First-principles data

amorphous InGaZnO4, In atom (bonded to 5 O; 3.24 Å from the defect) at interstitial H (charge -1; as a hydroxyl; nearest metals Ga at 2.3 Å, In at 2.8 Å, In at 2.9 Å, In at 3.2 Å and In at 3.3 Å)
functional: r²SCAN
remark: not checked against measurements; a learned potential made the glass; it may ionize in a larger cell; metals trap two of the electrons, and in HSE06 such forms are almost never as stable as charge +1; without the cell's charged background, about 0.2 eV higher per unit of positive charge; with the core hole its sign may differ
initial-state contribution to the In 1s binding energy shift from the average over In atoms in the defect-free film: -0.36 eV
initial-state contribution to the In 1s binding energy shift, referenced to the same atom with no defect present: -0.13 eV